r²SCAN on r²SCAN+rVV10 geometries gives the reaction Si-N + H2 → Si-H + H-N of one molecule with one Si-N bond in amorphous Si3N4 (at one 1.74 Å bond picked as typical, with the attacked Si bonded to 4 N, and the leaving N to 3 Si at angles of 93° and 145° to the bond) (remark: not checked against measurements; a learned potential made the glass) an energy of the molecule beside the bond before it reacts (relative to the free gas and the empty glass) of 1.38 eV.

rev-vdW-DF2 on r²SCAN+rVV10 geometries gives the reaction Si-O + HF → Si-F + H-O of one molecule with one Si-O bond in amorphous SiOₓ with x = 1.75 (modelled as Si40O70) (at one 1.62 Å bond picked as typical, with the attacked Si bonded to 4 O, and the leaving O to 2 Si at an angle of 125° to the bond) (remark: not checked against measurements; the glass is a bond-switching model) an energy of the molecule beside the bond before it reacts (relative to the free gas and the empty glass) of -0.39 eV.

r²SCAN+rVV10 gives the reaction Si-O + HF → Si-F + H-O of one molecule with one Si-O bond in amorphous silicon oxycarbide with 9% C and no H (modelled as Si42C10O64) (at one 1.6 Å bond picked as typical, with the attacked Si bonded to 3 O and 1 C, and the leaving O to 2 Si at an angle of 131° to the bond) (remark: not checked against measurements; the glass is a bond-switching model) an energy of the molecule beside the bond before it reacts (relative to the free gas and the empty glass) of -0.42 eV.

r²SCAN on r²SCAN+rVV10 geometries predicts that the reaction Si-O + NH3 → Si-NH2 + H-O of one molecule with one Si-O bond in amorphous Si2N2O (at one 1.61 Å bond picked as typical, with the attacked Si bonded to 1 O and 3 N, and the leaving O to 2 Si at an angle of 163° to the bond) (remark: not checked against measurements; a learned potential made the glass; other bonds change too) has an energy of the molecule beside the bond before it reacts (relative to the free gas and the empty glass) of -0.39 eV.

r²SCAN on r²SCAN+rVV10 geometries predicts that the reaction Si-Si + NH3 → Si-NH2 + H-Si of one molecule with one Si-Si bond in hydrogenated amorphous silicon, with 10% H (modelled as H12Si108) (at one 2.36 Å bond picked as typical, with the attacked Si bonded to 4 Si, and the leaving Si to 4 Si at angles of 88°, 102° and 111° to the bond) (remark: not checked against measurements; a learned potential made the glass; other bonds change too; some cells of the glass have a lower form) has an energy of the molecule beside the bond before it reacts (relative to the free gas and the empty glass) of 1.56 eV.

PBE0-D3(BJ) on r²SCAN+rVV10 geometries gives the reaction Si-N + H2 → Si-H + H-N of one molecule with one Si-N bond in Si-rich a-SiN:H with 13 at.% H (Si52N56H16 model) (one bond chosen for a low-lying TS, d(Si–N) = 1.85 Å, ∠Si–N–Si = 110° and 131° from this bond, 4 N on the attacked Si, 3 Si on the leaving N) (remark: not checked against measurements; the glass is a bond-switching model) an energy of the molecule beside the bond before it reacts (relative to the free gas and the empty glass) of -0.16 eV.

r²SCAN on r²SCAN+rVV10 geometries gives the reaction Si-O + HF → Si-F + H-O of one molecule with one Si-O bond in Si27C18O45H54 supercell representing low-k OSG (SiCOH) with 2 terminal methyls per 3 Si (one representative site, d(Si–O) = 1.63 Å, ∠Si–O–Si = 148°, attacked Si bound to 3 O + 1 C, leaving O to 2 Si) (remark: not checked against measurements; the glass is a bond-switching model) an energy of the molecule beside the bond before it reacts (relative to the free gas and the empty glass) of 0.36 eV.

r²SCAN+rVV10 gives the reaction B-N + H2 → B-H + H-N of one molecule with one B-N bond in sp²-bonded a-BN (one bond chosen as representative, 1.46 Å long, coordination 3 N at the attacked B and 3 B at the leaving N, angles to the bond at that N 119° and 129°) (remark: not checked against measurements; the glass is a bond-switching model) an energy of the molecule beside the bond before it reacts (relative to the free gas and the empty glass) of -0.16 eV.

rev-vdW-DF2 on r²SCAN+rVV10 geometries predicts that the reaction Zn-O + H2O → Zn-OH + H-O of one molecule with one Zn-O bond in amorphous Zn2SiO4 (at one 2.09 Å bond picked for a low product, with the attacked Zn bonded to 4 O, and the leaving O to 1 Si and 2 Zn at angles of 97° and 137° to the bond) (remark: not checked against measurements; a learned potential made the glass; the search is unsure in glasses with a metal) has an energy of the molecule beside the bond before it reacts (relative to the free gas and the empty glass) of -0.87 eV.

r²SCAN on r²SCAN+rVV10 geometries predicts that the reaction Si-O + HCl → Si-Cl + H-O of one molecule with one Si-O bond in amorphous SiO2 containing one OH for every six silicon atoms (simulated as Si36O75H6) (a single typical 1.64 Å bond between the attacked Si (bound to 4 O) and the leaving O (bound to 2 Si, bond angle 132°)) (remark: not checked against measurements; the glass is a bond-switching model; includes a lasting rearrangement of the glass) has an energy of the molecule beside the bond before it reacts (relative to the free gas and the empty glass) of -0.02 eV.

rev-vdW-DF2 on r²SCAN+rVV10 geometries gives the reaction Si-O + HF → Si-F + H-O of one molecule with one Si-O bond in carbon-doped oxide (SiCOH) with one CH3 per Si (amorphous Si22C22O33H66 model) (scissile bond 1.63 Å, one site picked for low product energy, Si reaction center bound to 3 O and 1 C, departing O bound to 2 Si at 135° from the scissile bond) (remark: not checked against measurements; the glass is a bond-switching model) an energy of the molecule beside the bond before it reacts (relative to the free gas and the empty glass) of -0.09 eV.

rev-vdW-DF2 on r²SCAN+rVV10 geometries predicts that the reaction Si-N + CH3OH → Si-OCH3 + H-N of one molecule with one Si-N bond in amorphous hydrogenated silicon carbonitride (a-SiCN:H) containing 39 at.% hydrogen (Si36N22C28H54 model) (one bond picked for low E_TS, r = 1.77 Å, attacked Si coordination: 2 N + 2 C, leaving N coordination: 1 H + 2 Si at 116°/118° to the bond) (remark: not checked against measurements; the glass is a bond-switching model) has an energy of the molecule beside the bond before it reacts (relative to the free gas and the empty glass) of -0.55 eV.

r²SCAN on r²SCAN+rVV10 geometries gives the reaction Mg-O + HF → Mg-F + H-O of one molecule with one Mg-O bond in a-MgSiO3 (at one 2.02 Å bond picked for a low product, with the attacked Mg bonded to 5 O, and the leaving O to 1 Si and 2 Mg at angles of 91° and 137° to the bond) (remark: not checked against measurements; a learned potential made the glass; other bonds change too; the search is unsure in glasses with a metal; counted from a lower form of the glass) an energy of the molecule beside the bond before it reacts (relative to the free gas and the empty glass) of -1.01 eV.

r²SCAN on r²SCAN+rVV10 geometries gives the reaction P-O + HF → P-F + H-O of one molecule with one P-O bond in PSG with a 1:8 P:Si atomic ratio (modeled as Si32P4O74) (single reaction site picked for a low TS: breaking bond 1.58 Å, first shell of attacked P 4 O, first shell of leaving O 2 P, angle at leaving atom 132°) (remark: not checked against measurements; the glass is a bond-switching model; other bonds change too; the molecule is no longer intact at the start) an energy of the molecule beside the bond before it reacts (relative to the free gas and the empty glass) of -0.25 eV.

r²SCAN+rVV10 predicts that the reaction Zr-O + H2 → Zr-H + H-O of one molecule with one Zr-O bond in amorphous ZrO2 (at one 2.01 Å bond picked for a low transition state, with the attacked Zr bonded to 7 O, and the leaving O to 2 Zr at an angle of 150° to the bond) (remark: not checked against measurements; a learned potential made the glass; the search is unsure in glasses with a metal) has an energy of the molecule beside the bond before it reacts (relative to the free gas and the empty glass) of 0.27 eV.

rev-vdW-DF2 on r²SCAN+rVV10 geometries gives the reaction Ta-N + H2O → Ta-OH + H-N of one molecule with one Ta-N bond in amorphous Ta3N5 (at one 1.93 Å bond picked for a low transition state and for a low product, with the attacked Ta bonded to 6 N, and the leaving N to 2 Ta at an angle of 145° to the bond) (remark: not checked against measurements; a learned potential made the glass; other bonds change too; the search is unsure in glasses with a metal) an energy of the molecule beside the bond before it reacts (relative to the free gas and the empty glass) of -0.28 eV.